Simulation summary

Q: What does r2SCAN give for the (100) surface of CrTa2O8 (space group Pnma) (no spin)?
A: The surface energy is 0.44 J/m².

Q: What does r2SCAN+rVV10 give for the (110) surface of In2SnBi (space group P4mm)?
A: The surface energy is 0.39 J/m².

Task: estimate the r2SCAN result for the (210) surface of LiMgAu (space group F-43m).
Answer: surface energy 0.49 J/m²

Task: estimate the r2SCAN result for Au5Al6O12 (100) (space group Amm2, No. 38).
Answer: surface energy 0.98 J/m²

Task: estimate the r2SCAN result for BaTb2S4 (101) (space group Pnma, No. 62).
Answer: surface energy 0.74 J/m²

Task: estimate the r2SCAN result for Ge2TeSe (11-20) (space group R3m, No. 160).
Answer: surface energy 0.34 J/m²

Task: estimate the r2SCAN result for Ca6HfO8 (201) (space group Cmmm, No. 65).
Answer: surface energy 0.82 J/m²

Q: What does r2SCAN give for Ca3PbTi4O12 (0001) (space group R-3, No. 148)?
A: The surface energy is 0.03 J/m².

Q: What does r2SCAN+rVV10 give for InBF4 (211) (space group Pnma, No. 62) (remark: perhaps lowered by a distortion)?
A: The surface energy is 0.17 J/m².

Q: What does r2SCAN give for the (111) surface of BaLaMgSbO6 (space group Pc) (remark: may be polar)?
A: The surface energy is 1.54 J/m².

Task: estimate the r2SCAN result for VP2O7 (010) (space group Fdd2, No. 43).
Answer: surface energy 0.76 J/m²

Q: What does r2SCAN+rVV10 give for the (201) facet of AgBi2O2(PO4) (space group Pna21, No. 33)?
A: The surface energy is 0.70 J/m².

Q: What does r2SCAN give for K2TaVN4 (102) (space group Pbca, No. 61)?
A: The surface energy is 1.43 J/m².

Task: estimate the r2SCAN+rVV10 result for 2H-VSe2 (0001).
Answer: surface energy 0.18 J/m²

Q: What does r2SCAN give for the (110) surface of NiGe2 (space group Pnnm) (no spin)?
A: The surface energy is 1.00 J/m².

Q: What does r2SCAN+D4 give for YCuI4 (212) (space group P4/nbm, No. 125)?
A: The surface energy is 0.13 J/m².